Simulation summary

Formula; Space group; Method; Result
cobalt nickel vanadium sulfide Co4NiVS8; R3m; PBEsol+DMFT; "max. long-lived d moment (PM state) 1.559 μ_B; largest equal-time local magnetic moment of any d shell 1.921 μ_B"
Pb2Ti2O5; P4/mmm; PBEsol+DMFT; "max. long-lived d moment (PM state) 0.111 μ_B; largest equal-time local magnetic moment of any d shell 1.240 μ_B; QP mass enhancement 1.199"